At the PBEsol, from the optical spectrum level, SrCu2Ga in R-3m (wavelength: 555, thickness: 10) shows a plasma frequency of the Drude term of 5.83 eV.